Calculated properties

r²SCAN predicts that Al₃InPt₄Ca₂ (P4̄m2, #115) has a Drude plasma frequency of 4.85 eV, a Fermi-surface rms average of vF of 6.48 ×10⁵ m/s, a λ × ρ0 of 14.3 ×10⁻¹⁶ Ω m², a minimum plasma energy ħω_p of 3.66 eV, a largest principal plasma frequency of 5.35 eV and a ρλ product along the best axis of 11.5 ×10⁻¹⁶ Ω m².